Computed values

Crystal, Space group, Case, Theory, Remark, Result
CuAu2, C2/m, -, DFT (r2SCAN), -, electronic density of states near the Fermi level (within about 0.2 eV) 0.270 states/eV per atom
BAl3SbAs3, P3m1, -, TASK, -, electronic density of states near the Fermi level (within about 0.2 eV) 0.043 states/eV per atom
V5Ni intermetallic, No. 65, -, DFT (r2SCAN), -, electronic density of states near the Fermi level (within about 0.2 eV) 1.083 states/eV per atom
β-Nb2C, P-31m, -, DFT-LDA, -, electronic density of states near the Fermi level (within about 0.2 eV) 0.484 states/eV per atom
1T-titanium disulphide, -, "+2% uniaxial strain along [11-20], other dimensions held", vdW-DF3-opt1, -, electronic density of states near the Fermi level (within about 0.2 eV) 0.177 states/eV per atom; average Fermi velocity 2.817 10⁵ m/s; strain energy Es 3.126 meV per atom; uniaxial stress (tension positive) 2.726 GPa
CrB-type AlHf, -, -, DFT-LDA, -, electronic density of states near the Fermi level (within about 0.2 eV) 0.597 states/eV per atom; average Fermi velocity 4.616 10⁵ m/s
Hf2TaVC4, Cmmm, -, HSE12s+SOC, "doubtful: the cells may be in different spin or electronic states, so their differences needn't come from the stated change", electronic density of states near the Fermi level (within about 0.2 eV) 0.255 states/eV per atom
ZrPd3, Pm-3m, on the lattice of TiPd3, optPBE-vdW, -, electronic density of states near the Fermi level (within about 0.2 eV) 0.339 states/eV per atom; average Fermi velocity 2.901 10⁵ m/s
Ir2Mg3 intermetallic, No. 164, -, BEEF-vdW, -, electronic density of states near the Fermi level (within about 0.2 eV) 0.927 states/eV per atom
TaNbTiN3, Amm2, on the lattice of TaNbVN3, DFT (r2SCAN), -, electronic density of states near the Fermi level (within about 0.2 eV) 0.465 states/eV per atom; polarization-averaged intraband plasma energy 3.281 eV; direction-averaged resistivity scaling figure of merit (ρ0λ) 14.87 10⁻¹⁶ Ω m²
tantalum niobium hafnium nitride TaNb2HfN4, No. 25, -, r2SCAN+SOC, -, electronic density of states near the Fermi level (within about 0.2 eV) 0.389 states/eV per atom
Sc2AuIn, P4/mmm, at 2 GPa, SCAN, -, electronic density of states near the Fermi level (within about 0.2 eV) 0.603 states/eV per atom
LaZr2Zn intermetallic, No. 123, -, hybrid DFT (HSE06), -, electronic density of states near the Fermi level (within about 0.2 eV) 0.559 states/eV per atom; average Fermi velocity 3.575 10⁵ m/s
TiVSiC3, No. 156, at 6 GPa, DFT (r2SCAN), -, electronic density of states near the Fermi level (within about 0.2 eV) 0.390 states/eV per atom
hcp palladium, -, -, MS2, -, electronic density of states near the Fermi level (within about 0.2 eV) 1.978 states/eV per atom; average Fermi velocity 2.955 10⁵ m/s
Ca6InGaO2, Fm-3m, at 4 GPa, vdW-DF-C09, -, electronic density of states near the Fermi level (within about 0.2 eV) 0.747 states/eV per atom
YAu2Zn3 intermetallic, No. 191, on the lattice of YNi2Zn3, DFT (PBEsol), -, electronic density of states near the Fermi level (within about 0.2 eV) 0.416 states/eV per atom; polarization-averaged intraband plasma energy 5.639 eV; in-plane Drude plasma frequency 4.840 eV; Drude plasma frequency for light polarized along c 6.966 eV; direction-averaged resistivity scaling figure of merit (ρ0λ) 11.88 10⁻¹⁶ Ω m²; ab-plane ρ × λ 13.83 10⁻¹⁶ Ω m²
W4Nb3Mo, Cm, -0.75% biaxial strain in the (001) plane, r2SCAN+D3(BJ), -, electronic density of states near the Fermi level (within about 0.2 eV) 0.454 states/eV per atom; strain energy Es 2.270 meV per atom; average in-plane stress (tensile positive) -2.881 GPa
gold indium tin antimonide Au2In2SnSb, No. 115, -, TM, -, electronic density of states near the Fermi level (within about 0.2 eV) 0.395 states/eV per atom
Ti3Cu, Pm-3n, on the lattice of Ti3Au, DFT (r2SCAN), -, electronic density of states near the Fermi level (within about 0.2 eV) 1.198 states/eV per atom
LaAuGe2, R-3m, -, SG4, -, electronic density of states near the Fermi level (within about 0.2 eV) 0.251 states/eV per atom; average Fermi velocity 5.509 10⁵ m/s; direction-averaged resistivity scaling figure of merit (ρ0λ) 31.05 10⁻¹⁶ Ω m²; ab-plane ρ × λ 28.45 10⁻¹⁶ Ω m²; ρλ figure of merit for c-axis transport 37.97 10⁻¹⁶ Ω m²
NbPt, Amm2, -, AM05, -, electronic density of states near the Fermi level (within about 0.2 eV) 0.975 states/eV per atom
Zn2Ni4ScYSr2, No. 21, -, r2SCAN+rVV10, -, electronic density of states near the Fermi level (within about 0.2 eV) 0.632 states/eV per atom
Nb5Cr intermetallic, No. 65, -, DFT (r2SCAN), -, electronic density of states near the Fermi level (within about 0.2 eV) 1.227 states/eV per atom
AuSbAs, No. 156, -, DFT (PBEsol), -, electronic density of states near the Fermi level (within about 0.2 eV) 0.480 states/eV per atom; GH 33.30 GPa; Young's modulus E in the Hill approximation 89.50 GPa; C11 134.0 GPa; C12 66.04 GPa; C13 83.62 GPa
europium cobalt germanide EuCo2Ge2, No. 139, -, WC, -, electronic density of states near the Fermi level (within about 0.2 eV) 0.923 states/eV per atom; spin polarization ratio near the Fermi energy 48.76 %; largest single-site spin moment (m_max) 6.554 μB
tantalum niobium titanium nitride TaNb2TiN4, No. 156, on the lattice of TaNb2VN4, AM05, -, electronic density of states near the Fermi level (within about 0.2 eV) 0.344 states/eV per atom
TiV intermetallic, No. 11, -, DFT (r2SCAN), -, electronic density of states near the Fermi level (within about 0.2 eV) 1.545 states/eV per atom; average Fermi velocity 2.144 10⁵ m/s; polarization-averaged intraband plasma energy 4.327 eV; direction-averaged resistivity scaling figure of merit (ρ0λ) 7.354 10⁻¹⁶ Ω m²
BGa3P3Sb, No. 156, -, PBEsol+D3(BJ), -, electronic density of states near the Fermi level (within about 0.2 eV) 0.153 states/eV per atom
Sr2PtZn intermetallic, No. 160, -, MS-B86bl, -, electronic density of states near the Fermi level (within about 0.2 eV) 0.601 states/eV per atom; average Fermi velocity 4.979 10⁵ m/s
barium copper arsenide BaCu4As2, No. 65, +1.2% biaxial strain in the (100) plane, MS-PBEl, -, electronic density of states near the Fermi level (within about 0.2 eV) 0.363 states/eV per atom
TiPtAg, I4mm, -, DFT-LDA, -, electronic density of states near the Fermi level (within about 0.2 eV) 0.541 states/eV per atom; average Fermi velocity 3.349 10⁵ m/s